HSE06 run on Rb2Na2HgAs2 in R-3m finished: energy of formation = -0.4 eV per atom
TM run on AsInO3 in R3m finished: energy of formation = -1.5 eV per atom
PBEsol run on ordered Hf0.5Zr0.25Ti0.25O2 in Cmm2 finished: energy of formation = -3.4 eV per atom
HSE06 run on NiSbSn in R-3m (remark: doubtful: it includes the strain energy of another functional's geometry) finished: energy of formation = -0.1 eV per atom